gas-phase reaction Si(OCH3)3(CH2CH2CH3) + B(OH)(OSiH3)2 → Si(OCH3)2(CH2CH2CH3)(OB(OSiH3)2) + CH3OH, second reactant: a molecular model of boron's hydroxyl; surface modeled: silica
functional: transition-state theory with Eckart tunneling on PBE0-D3(BJ)//ωB97X-D3(BJ)
remark: not checked against measurements
log10 of the bimolecular rate constant in cm³/(molecule·s) at 100 °C (high-pressure limit): -28.4
log10 of the bimolecular rate constant in cm³/(molecule·s) at 200 °C (high-pressure limit): -26.0
log10 of the bimolecular rate constant in cm³/(molecule·s) at 300 °C (high-pressure limit): -24.4
log10 of the bimolecular rate constant in cm³/(molecule·s) at 400 °C (high-pressure limit): -23.2

wurtzite AlN with 33.3% In on the cation sublattice, (0001) film, -3% biaxial strain, one Al₃₂In₁₆N₄₈ SQS
functional: DFT-LDA
remark: the same calculation in r2SCAN+rVV10 missed its lab check
kt²: 2.2 %

amorphous mixed oxide of indium, gallium and zinc in the atomic proportions 5:1:3, O atom (bonded to 4 In at 2.13 to 2.28 Å), quenched, defect-free, sample ID 4
functional: r2SCAN meta-GGA
remark: such values missed their lab check; a learned potential made the glass
oxygen-17 quadrupolar coupling C_Q: -1.04 MHz
quadrupolar asymmetry parameter η_Q: 0.14

amorphous mixed oxide of indium, gallium and zinc in the atomic proportions 2:1:1, In atom (bonded to 6 O; to 4 O without the defect; 3.04 Å from the defect) at interstitial H (charge -1; as a hydroxyl; nearest metals Zn at 2.3 Å, In at 2.6 Å, In at 2.7 Å, In at 3.0 Å and In at 3.0 Å)
functional: r2SCAN meta-GGA
remark: not checked against measurements; a learned potential made the glass; it may ionize in a larger cell; metals trap two of the electrons, and in HSE06 such forms are almost never as stable as charge +1; without the cell's charged background, about 0.2 eV higher per unit of positive charge; with the core hole its sign may differ
In 1s BE shift (initial state only) vs. mean In BE of the defect-free film: -0.32 eV
initial-state ΔBE(In 1s) vs. the same atom without the defect: -0.52 eV

TiAl (P4/mmm), free-standing 1.83 nm thick (001) film, indices of the four-atom cell, 9 atomic layers, both faces Al-terminated, 300 K, current along [100]
functional: RPBE on rescaled r2SCAN geometries
remark: not checked against measurements
ballistic conductance per unit width: 15.4 G₀/nm
area-specific ballistic conductance G_bal/A: 0.647 ×10¹⁵ S/m²
area-normalized ballistic conductance relative to bulk: 0.762
electrical conductivity normalized to the bulk value for the same constant relaxation time: 0.688

gas-phase dissociation SnCl3(OiPr)⁻ → SnCl2(OiPr) + Cl⁻
functional: ωB97M-V//ωB97X-D3(BJ)
remark: not checked against measurements
reaction energy for dissociation at 0 K: 2.25 eV

PH₃ on amorphous Al₂O₃ with fluorine at 7.2 per nm², molecular adsorbate, areal density 0.90 nm⁻²
functional: ωB97M-V//r2SCAN+rVV10
remark: not checked against measurements; one small patch, and a learned potential made the glass; the surface is metastable, as it has a lower form
E_ads (negative for stable adsorption): -0.82 eV

unsupported 8-cation-layer HfO₂ (100) slab cleaved from the tetragonal P42/nmc phase, indexed in a 3.6 × 3.6 × 5.2 Å basis, double-sided replacement of oxygen with NH, 3 per side per 37 Å² cell
functional: r2SCAN on r2SCAN+rVV10 geometries
remark: not checked against measurements
ΔE_bulk of the parent phase relative to the m-phase (P21/c): 147.5 meV per cation

NH₃ on θ = 0.5 ML O (threefold hollows, 2×1) on Mo(110), molecular adsorbate, areal density 0.89 nm⁻²
functional: vdW-DF2
remark: not checked against measurements
E_ads (negative for stable adsorption): -0.89 eV

H-terminated Si(100)-(2×1) (one H per dimer atom), Si atom (bonded to 3 H) of intact adsorbed SiH2, adsorbate coverage of 0.85 per nm²
functional: PBEsol ΔSCF on r2SCAN+rVV10 geometries
remark: not checked against measurements; at best metastable, as a reacted form is lower
E_B(Si 2p3/2) − E_B(Si 2p3/2 of Si bonded to 2 H in gas-phase SiH₂): -4.15 eV

Cl dopant at the O site of amorphous In-Ga-O with cation ratio In:Ga = 1:1, first shell of the O site before the defect is introduced: Ga at 1.83 Å, In at 2.09 and 2.10 Å
functional: DD-PBE0
remark: a learned potential made the glass; not checked against measurements; one site in one model
reaction energy for filling the oxygen vacancy with ½Cl₂ (charge state 0 → +1, Fermi level at the CBM, negative if favorable): -1.42 eV
reaction energy for filling the oxygen vacancy with ½Cl₂ (charge state +2 → +1, Fermi level at the CBM, negative if favorable): -1.58 eV

porous carbon-doped oxide (SiCOH) with a methyl-to-silicon ratio of 2:3 (Si₂₇C₁₈O₄₅H₅₄ supercell), reaction Si-CH3 + H2 → Si-H + CH4 of one molecule with one Si-CH3 bond, one bond chosen as representative, 1.83 Å long, coordination 3 O + 1 C at the attacked Si and 3 H + 1 Si at the leaving C, angles to the bond at that C 110°, 110°, 112°
functional: transition-state theory on r2SCAN+rVV10
remark: not checked against measurements; the glass is a bond-switching model; other bonds change too; no tunnelling or back reaction
lg A at 25 °C (prefactor A in s⁻¹, incl. ZPVE contribution): 9.0
log10 of the rate constant in s⁻¹ from the pre-reaction complex at 400 °C: -13.6
log₁₀ of the pseudo-first-order rate constant per bond in s⁻¹, in equilibrium with gas at 1 bar and 400 °C: -16.1
lg A at 400 °C (prefactor A in s⁻¹, incl. ZPVE contribution): 9.1
log10 of the rate constant in s⁻¹ from the pre-reaction complex at 900 °C: -4.1
log₁₀ of the pseudo-first-order rate constant per bond in s⁻¹, in equilibrium with gas at 1 bar and 900 °C: -6.4

wurtzite AlN with Ca on 25% of the cation sites and Si on 25% of the cation sites, stress-free, one quasi-random Al24Ca12Si12N48 cell, single domain
functional: HSE06 hybrid DFT
remark: the same calculation in r2SCAN+rVV10 missed its lab check; functionals disagree widely
piezoelectric coefficient d33: 6.0 pm/V
substrate-clamped piezoelectric response d33,f along c: 3.66 pm/V

Ag_Ta in a-TaB₂, site average
functional: PBEsol on r2SCAN geometries
remark: not checked against measurements; a learned potential made the glass; some hops end in hardly any well; sites were chosen for an easy hop of the host's atom
migration energy for exchange with a neighbouring Ta vacancy: 0.40 eV

the gas-phase dissociative ionization e⁻ + GeCp(OH) → GeCp⁺ + OH + 2 e⁻
functional: B2GP-PLYP-D3(BJ)//ωB97X-D3(BJ)
remark: not checked against measurements
thermodynamic threshold energy at 0 K: 9.35 eV

gas-phase dissociation SiH(NHtBu) → SiH + NHtBu
functional: PBE0-D3(BJ)//ωB97X-D3(BJ)
remark: not checked against measurements
bond dissociation energy at 0 K: 4.21 eV

gaseous Sb(SH), name: (sulfanyl)antimony
functional: PBE0-D3(BJ)//ωB97X-D3(BJ)
remark: not checked against measurements
vertical ionisation energy (VIE): 7.94 eV
adiabatic ionisation energy: 7.90 eV
vertical EA: 1.34 eV
EA (adiabatic): 1.41 eV
anion VDE: 1.42 eV

loss of F⁻ from gaseous TaF₅(NH₃)⁻ to give TaF₄(NH₃)
functional: ωB97M-V//ωB97X-D3(BJ)
remark: not checked against measurements
reaction energy for dissociation at 0 K: 3.39 eV

trigonal Al₃Cu₂ (P3̄m1), Cu self-interstitial (Cuᵢ)
functional: r2SCAN meta-GGA
Ω_rel (supercell size: 180 sites): 5.1 Å³
nearest defect atom–Al distance: 2.56 Å
QTAIM charge of the Cu defect atom: -1.31 e

amorphous In-Ga-Zn oxide (In:Ga:Zn = 5:1:6), Ga atom (bonded to 4 O at 1.80 to 1.92 Å), defect-free, quenched sample 4
functional: r2SCAN with semicore states
remark: such values missed their lab check; a learned potential made the glass
⁷¹Ga QCC (C_Q): 24.2 MHz

cubic nickel monoaluminide (Pm3̄m), vacancy-mediated Mg diffusion, substituting for Ni, as a complex with a vacant Ni site
functional: optB86b-vdW on r2SCAN geometries
remark: not checked against measurements
solute–vacancy binding energy (positive = attractive): 0.10 eV

cubic aluminium (Fm3̄m), substitutional Fe (Fe_Al)
functional: PBEsol + defect scattering theory
remark: it's magnetic in only some functionals
dilute-limit defect resistivity per at.%: 5.25 μΩ cm per at.%

interstitial H in amorphous Ga-Zn oxide (Ga:Zn = 1:5), mean over sites
functional: DD-PBE0
remark: a learned potential made the glass; not checked against measurements; some of its traps are shallow in r2SCAN, and may ionise in a larger cell
reaction energy ΔE for converting the hydride to OH beside two trapped electrons in the -1 charge state: 0.00 eV

W self-diffusion along the Σ17 (530)[001] symmetric tilt grain boundary in bcc W
functional: RPBE
remark: the same calculation in r2SCAN missed its lab check
vacancy formation energy E_v^f (W): 1.39 eV
W self-interstitial formation energy: 1.65 eV

the reaction RuCl2* + H* → RuCl* + HCl* on Ru(0001)
functional: harmonic transition-state theory on rev-vdW-DF2
remark: this method missed its lab check on barriers; only an estimate, as no saddle converged
log10 of the forward rate coefficient in s⁻¹ per surface site at 200 °C, for unit coverages of the reactants: -4.5
log10 of the forward rate coefficient in s⁻¹ per surface site at 300 °C, for unit coverages of the reactants: -1.0
log10 of the forward rate coefficient in s⁻¹ per surface site at 400 °C, for unit coverages of the reactants: 1.4
base-10 logarithm of the per-site reverse rate constant in s⁻¹ at 300 °C and unit coverages: 11.9

aqueous-phase Si–O bond scission in the SiO₂ cluster model Si(OH)₂F-OSiH₃ by HF in the presence of H₃PO₄, 1 M pre-complexed etchant, +3 explicit H2O, associative route
functional: ωB97M-V/SMD//B3LYP-D4
remark: this method missed its lab check
E_el(product complex) − E_el(separated reactants): -47.9 kJ/mol

Rh(211) with adsorbed CO₂
functional: rev-vdW-DF2
ΔZPE of adsorption: -0.02 eV
Bader charge on the adsorbate (net): -0.83 e
adsorption-induced work function shift Δφ for a surface area of 1.07 nm² per adsorbate: 0.23 eV
maximum harmonic vibrational wavenumber of the adsorbate: 1301 cm⁻¹

hydroxylated m-ZrO₂(1̄11) slab carrying 4.5 bridging OH per nm², reaction [C5H7O2]* + MoO2Cl2 → Cl* + [C5H7O2]MoO2Cl* at a full inhibitor layer of acetylacetone (enol) (bound by Hacac + OH* → C5H7O2* + H2O; 3.0 per nm²), less one molecule per cell,, 1.33 nm² supercell, gas pressure 10 Pa
functional: transition-state theory on optB88-vdW//r2SCAN+rVV10
remark: not checked against measurements; the product can fall back, so it assumes a further step that takes 1 s; the reference layer relaxed to a lower form; with estimated vibrations
log10 of the net turnover frequency in s⁻¹ at 250 °C, neglecting competing reactions: -9.2
log10 of the net turnover frequency in s⁻¹ at 400 °C, neglecting competing reactions: -10.5
log10 of the net turnover frequency in s⁻¹ at 550 °C, neglecting competing reactions: -11.2

otherwise hydrogen-covered germanium (110) face, band of the antisymmetric deformation of SiH3 bonded to Ge (2 modes per cell) at the reacting site after the step SiH4(g) → SiH3* + H* (at two bonded surface atoms (bare Ge and bare Ge)), 1.4 nm² supercell
functional: rev-vdW-DF2
remark: the product may have lower forms
intensity-weighted band center in the harmonic approximation: 902 cm⁻¹

indium and tantalum co-doped tetragonal-phase HfO₂ (P42/nmc), at 12.5% and 12.5% of cation sites, respectively, no applied stress, one SQS realization with cell contents Hf₂₄In₄Ta₄O₆₄
functional: DFT-LDA
remark: the same calculation in r2SCAN+rVV10 missed its lab check; the tetragonal cell is distorted, and is tetragonal only on average
ΔE relative to the polar Pca2_1 phase: 57.2 meV per formula unit

second intermediate in the aqueous cleavage of the Si-N bond of Si(NH2)3-NHSiH3 (a cluster model of silicon nitride) by F⁻ with NH4⁺, 3 further explicit waters, etchant at 1 mol/L, its parts already together, associative path; at this point: adduct
functional: B3LYP-D4/C-PCM
d(Si–N) for the bond to the leaving group: 2.041 Å
silicon–fluorine distance in the new bond: 1.718 Å
angle of the new bond relative to the bond to the leaving group: 179 degrees

regular near-interface Si–Si bond in SiO₂/Si(001) model 2, 1.9 Å into the Si from interface 1, total charge 0, reaction: Si-Si + H2 → Si-H + H-Si
functional: HISS
remark: one path at one site in one model; not checked against measurements
forward energy barrier: 2.07 eV
activation energy of the reverse reaction: 2.30 eV
E_FS − E_IS: -0.22 eV